DFT results

Task: estimate the DFT-PBEsol result for Cd3K3Na3PbS12Sn2 (space group C2) (remark: doubtful: it relaxed to a cell whose proportions differ from the given one's by over 8%).
Answer: formation energy -0.8 eV per atom

Task: estimate the MACE-MPA-0 (machine-learned potential) result for Ti3V5Cr16 (space group P-43m).
Answer: formation energy 0.0 eV per atom

Q: What does r²SCAN+rVV10 give for AlMoNi2 (space group P4/mmm) (remark: doubtful: it includes the strain energy of another functional's geometry)?
A: The formation energy is -0.3 eV per atom.

Q: What does rMS-RPBEl give for Ba2P2Sn (space group P21/c) (remark: doubtful: it includes the strain energy of another functional's geometry)?
A: The formation energy is -0.9 eV per atom.

Q: What does SCAN give for Cd3Se4Sn (space group I-42m) (remark: doubtful: it includes the strain energy of another functional's geometry)?
A: The formation energy is -0.5 eV per atom.

Q: What does r²SCAN+D3(BJ)-ATM give for As4Cd2MgO4Y4Zn (space group I-42m)?
A: The formation energy is -2.0 eV per atom.

Task: estimate the DFT-HSE06 result for N4ScZr4 (space group I4/m) (remark: doubtful: it includes the strain energy of another functional's geometry).
Answer: formation energy -1.7 eV per atom

Task: estimate the DFT-r2SCAN result for GaPt2SbTi2 (space group I-42d).
Answer: formation energy -1.0 eV per atom

Q: What does PET-OMAD-S (machine-learned potential) give for C2PSeTi4 (space group P-6m2)?
A: The formation energy is -1.2 eV per atom.

Q: What does DFT (LDA) give for Mg6SiCTe2 (space group Fm-3m)?
A: The formation energy is -0.3 eV per atom.

Q: What does vdW-DF-cx give for a two-dimensional structure of Cl2O2Pb2Zn (space group C2/m) (1 monolayer) (remark: doubtful: it includes the strain energy of another functional's geometry)?
A: The formation energy is -1.4 eV per atom.

Task: estimate the DFT-HSE06 result for InIrO4 (space group P21/c) (remark: doubtful: it includes the strain energy of another functional's geometry).
Answer: formation energy -1.0 eV per atom